DFT results

HISS+SOC predicts that CTaTiZn(11-20) [#160] (7.7 Å thin film) (remark: doubtful: it includes the strain energy of another functional's geometry) has a specific surface energy of 2.54 J/m2.
r²SCAN+D3(BJ) predicts that Hf2N4NbTi(11-20) [#160] (4.7 Å thin film) has an electron work function of 3.43 eV.
GAM gives a Ba_Sr center in GaMgNiSr [#160] (1 in every 8 substituted) a mean density of states in a window of roughly ±0.4 eV centred on EF of 0.685 states/eV per atom.
vdW-DF3-opt1 predicts that AuNb5(100) [#65] (9.2 Å thin film) (remark: doubtful: it includes the strain energy of another functional's geometry) has a specific surface energy of 2.35 J/m2.